Simulation summary

| Crystal | Symmetry | Functional | Result |
|---|---|---|---|
| cubic La3CoSb | No. 221 | optB88-vdW | density of states N(E) averaged over approximately EF ± 0.2 eV 0.880 states/eV per atom |
| triclinic I8BrCl3 | No. 1 | rVV10 | formation energy from the elements -0.5 eV atom⁻¹ |